crystal; space group; theory; result
hexagonal ordered V2In0.5Ga0.5C; No. 187; r2SCAN; electronic density of states near the Fermi level (within about 0.2 eV) 0.591 states/eV per atom
Cd5S3Te2; I-4m2; r2SCAN; electron band mass 0.11 m₀